First-principles data

[ωB97X-D3(BJ)] the gas-phase oxidative addition RhH(PF3)3 + SiH4 → RhH2(SiH3)(PF3)3: Si-H distance (broken bond, in the product) = 2.51 Å, Si-H Mayer bond order (broken bond, in the product) = 0.08, Rh-Si distance (new bond in the product) = 2.38 Å, Rh-Si Mayer bond order (new bond in the product) = 0.84, Rh-H distance (new bond in the product) = 1.59 Å, Rh-H Mayer bond order (new bond in the product) = 0.80
[ωB97X-D3(BJ)] the gas-phase oxidative addition Ru(CO)3 + SiHCl3 → RuH(SiCl3)(CO)3: Si-H distance (broken bond, in the product) = 2.78 Å, Si-H Mayer bond order (broken bond, in the product) = 0.00, Ru-Si distance (new bond in the product) = 2.26 Å, Ru-Si Mayer bond order (new bond in the product) = 1.06, Ru-H distance (new bond in the product) = 1.63 Å, Ru-H Mayer bond order (new bond in the product) = 0.82
[B3LYP-D4/C-PCM] first transition state in the aqueous cleavage of the Si-H bond of Si(SiH3)F2-H (a cluster model of silicon) by F⁻ with NH4⁺, 3 further explicit waters, etchant at 1 mol/L, its parts already together, associative path; at this point: Si-F forms and Si-O forms: Si-H distance (bond to the leaving group) = 1.487 Å, magnitude of the imaginary frequency = 122 cm-1
[ωB97X-D3(BJ)] gas-phase protolysis SiH3N(CH3)2 + (CH3)2NNH2 → SiH2(N(CH3)2)(NHN(CH3)2) + H2: Si-H distance (reacting bond in the first reactant) = 1.49 Å, Si-H Mayer bond order (reacting bond in the first reactant) = 0.95, Hirshfeld charge on the Si in the first reactant = 0.34 e, H-N distance (reacting bond in the second reactant) = 1.01 Å, H-N Mayer bond order (reacting bond in the second reactant) = 0.99
[B3LYP-D4/C-PCM] the intermediate in the aqueous oxidation of the Si-H bond of Si(OSiH3)3-H (a cluster model of silicon's native oxide) by H2SO5, 3 further explicit waters, etchant at 1 mol/L, its parts already together, multistep oxidation; at this point: adduct: Si-H distance (bond to the leaving group) = 1.461 Å
[ωB97X-D3(BJ)] metathesis reaction SiF4 + SiH(CH3)3 → SiHF3 + SiF(CH3)3 in the gas phase: Si-H distance (new bond in the first product) = 1.46 Å, Si-H Mayer bond order (new bond in the first product) = 0.97, Hirshfeld charge on the Si in the first product = 0.61 e, Si-F distance (new bond in the second product) = 1.62 Å, Si-F Mayer bond order (new bond in the second product) = 1.07, Hirshfeld charge on the Si in the second product = 0.45 e
[B3LYP-D4/C-PCM] second transition state in the aqueous cleavage of the Si-H bond of Si(OH)3-H by acid hydrolysis with H3O⁺, 3 further explicit waters, etchant at 1 mol/L, associative path; at this point: H transfer (remark: a structure keeps a stray imaginary mode): Si-H distance (bond to the leaving group) = 1.469 Å, magnitude of the imaginary frequency = 485 cm-1
[ωB97X-D3(BJ)] gas-phase oxidative addition Ru(cod)(CO)2 + SiH4 -> RuH(SiH3)(cod)(CO)2 (cod = 1,5-cyclooctadiene), cod: 1,5-cyclooctadiene: Si-H distance (broken bond, in the product) = 2.37 Å, Si-H Mayer bond order (broken bond, in the product) = 0.12
[B3LYP-D4/C-PCM] transition state in the aqueous oxidation of the Si-H bond of Si(OSiH3)3-H (a cluster model of silicon's native oxide) by Br2, 3 further explicit waters, etchant at 1 mol/L, one-step oxidation; at this point: Si-O forms, H-Br forms, Si-H breaks and Br-Br breaks: Si-H distance (bond to the leaving group) = 1.492 Å, magnitude of the imaginary frequency = 93 cm-1, Si-O distance (forming bond) = 2.256 Å, angle between the forming bond and the bond to the leaving group = 74 degrees
[B3LYP-D4/C-PCM] aqueous Si(CH3)3-H, before any attack on the bond shown by the dash: Si-H distance (bond to the leaving group) = 1.496 Å
[B3LYP-D4/C-PCM] first transition state in the aqueous cleavage of the Si-H bond of SiH(NH2)2-H (a cluster model of hydrogen-rich nitride or polysilazane) by F⁻, 3 further explicit waters, etchant at 1 mol/L, associative path; at this point: Si-O forms and 2 H transfers: Si-H distance (bond to the leaving group) = 1.493 Å, magnitude of the imaginary frequency = 1030 cm-1, Si-O distance (forming bond) = 1.937 Å, angle between the forming bond and the bond to the leaving group = 85 degrees
[B3LYP-D4/C-PCM] third transition state in the aqueous cleavage of the Si-H bond of Si(OSiH3)3-H (a cluster model of silicon's native oxide) by OH⁻, 3 further explicit waters, etchant at 1 mol/L, associative path; at this point: H transfer: Si-H distance (bond to the leaving group) = 3.381 Å, magnitude of the imaginary frequency = 711 cm-1
[B3LYP-D4/C-PCM] first transition state in the aqueous cleavage of the Si-H bond of Si(OSiH3)(SiH3)2-H (a cluster model of silicon's native oxide) by HF2⁻ with NH4⁺, 3 further explicit waters, etchant at 1 mol/L, its parts already together, associative path; at this point: Si-F forms and 2 H transfers: Si-H distance (bond to the leaving group) = 1.474 Å, magnitude of the imaginary frequency = 452 cm-1, Si-F distance (forming bond) = 2.571 Å, angle between the forming bond and the bond to the leaving group = 73 degrees
[ωB97X-D3(BJ)] the transition state of the gas-phase oxidative addition RhCl(CO) + SiHCl3 → RhH(SiCl3)Cl(CO), triplet path, step 2 of 2: Si-H distance (bond that the reaction breaks) = 3.54 Å, Si-H Mayer bond order (bond that the reaction breaks) = 0.00, Rh-Si distance (bond that the reaction forms) = 2.27 Å, Rh-Si Mayer bond order (bond that the reaction forms) = 1.02, Rh-H distance (bond that the reaction forms) = 1.67 Å, Rh-H Mayer bond order (bond that the reaction forms) = 0.80
[B3LYP-D4/C-PCM] second transition state in the aqueous oxidation of the Si-H bond of Si(OH)-H on an edge of a ten-atom cage cut from silicon and capped with H, as on a (100) face (a cluster model of silicon) by H2O2 with HCl, 3 further explicit waters, etchant at 1 mol/L, its parts already together, multistep oxidation; at this point: H transfer: Si-H distance (bond to the leaving group) = 1.477 Å, magnitude of the imaginary frequency = 459 cm-1
[B3LYP-D4/C-PCM] first intermediate in the aqueous cleavage of the Si-H bond of Si(SiH3)2(OH)-H (a cluster model of silicon) by OH⁻, 3 further explicit waters, etchant at 1 mol/L, associative path; at this point: adduct: Si-H distance (bond to the leaving group) = 1.488 Å